Simulation summary

Ni3 Ru4(0 0 1) (C2/m), 7.6 Å film by r²SCAN -> mean distance to the nearest neighbour 2.513 Å, distance between the film's outermost nuclei 6.407 Å, shortest distance between two atoms 2.507 Å
S3 Sb2 Sc2 Se3 (R3m), Cl at the S position (site 1 of 3), 1 in 12 by r²SCAN+rVV10 -> substitution energy 0.03 eV
Ba2 O5 Sc2 (C2/c) by r²SCAN -> calculated widest gap near the Fermi level 3.852 eV, calculated gap between filled and empty levels 3.852 eV
Ag1 Au4 Ga3 Sr2 (C222), Zn at the Ga position (4-fold site), 1 in 9 by PBEsol -> density of states within about 0.4 eV of the Fermi level 0.410 states/eV per atom